Simulation summary

Calculations on a (101) film of LaPd4In2 (about 9 Å thick (on the ordered crystal's own axes), with Cd for the outermost In) with PBEsol yield a N(E) within ~0.2 eV of E$_{F}$ of 0.570 states/eV per atom.
Calculations on ScRh2Si2 in I4/mmm with r2SCAN+rVV10 yield a N(E) within ~0.2 eV of E$_{F}$ of 0.399 states/eV per atom.
Calculations on the cubic Ti$_{3}$In(111) surface in Pm$\bar{3}$m (7.1-Å-thick slab) with HSE03 yield a N(E) within ~0.2 eV of E$_{F}$ of 1.410 states/eV per atom.
Calculations on orthorhombic Pt$_{5}$Pd$_{4}$ in Immm with PBEsol yield a N(E) within ~0.2 eV of E$_{F}$ of 1.929 states/eV per atom.
Calculations on the monoclinic BaRu$_{2}$O$_{8}$(110) surface in C2/m (4.7-Å-thick slab) with LDA yield a N(E) within ~0.2 eV of E$_{F}$ of 0.849 states/eV per atom, a spin polarization around the Fermi energy of 63.46 % and a largest atomic spin magnetic moment of 0.469 μB.
Calculations on the orthorhombic Mg$_{2}$CuNiGe$_{2}$(010) surface in Ibam (18.5-Å-thick slab) with PBEsol yield a N(E) within ~0.2 eV of E$_{F}$ of 0.489 states/eV per atom.
With PBEsol, we obtain for a two-dimensional crystal of rhombohedral RhMn$_{3}$Te$_{8}$ in R$\bar{3}$m (N = 2 layers) a N(E) within ~0.2 eV of E$_{F}$ of 0.401 states/eV per atom, a spin polarization around the Fermi energy of 32.74 % and a largest atomic spin magnetic moment of 3.563 μB.
Calculations on the orthorhombic FePt$_{3}$Ni$_{4}$(010) surface in Immm (3.7-Å-thick slab) with r2SCAN+rVV10 yield a N(E) within ~0.2 eV of E$_{F}$ of 0.998 states/eV per atom, a spin polarization around the Fermi energy of -67.54 % and a largest atomic spin magnetic moment of 3.486 μB.
Calculations on the tetragonal BaMg$_{2}$PtAu(100) surface in I4mm (8.7-Å-thick slab) with HSE06 yield a N(E) within ~0.2 eV of E$_{F}$ of 0.344 states/eV per atom.
Calculations on the orthorhombic Ta$_{5}$Mo(010) surface in Cmmm (20.8-Å-thick slab) with HISS yield a N(E) within ~0.2 eV of E$_{F}$ of 0.915 states/eV per atom.
With HSE06, we obtain for the hexagonal GdPt$_{2}$In(10$\bar{1}$0) surface in P6$_{3}$/mmc (11.8-Å-thick slab) a N(E) within ~0.2 eV of E$_{F}$ of 0.405 states/eV per atom, a spin polarization around the Fermi energy of 3.54 % and a largest atomic spin magnetic moment of 7.134 μB.
Calculations on the trigonal La$_{2}$Pt$_{3}$PdSn$_{2}$(11$\bar{2}$0) surface in P3m1 (6.9-Å-thick slab) with PBEsol yield a N(E) within ~0.2 eV of E$_{F}$ of 0.621 states/eV per atom.